Calculated properties

Fe2Na3Cl8 [C2/m]
functional: r²SCAN
mean spins with what they induce (Fe): 4.49 μB

RhNiRbCl6 [P312]
functional: r2SCAN+U+rVV10
mean spins with what they induce (Ni): 2 μB

ZnFeCaP [P4/nmm]
functional: r²SCAN
mean spins with what they induce (Fe): 2.22 μB

CuS2O5 [C2/c]
functional: r2SCAN+rVV10
mean spins with what they induce (Cu): 1 μB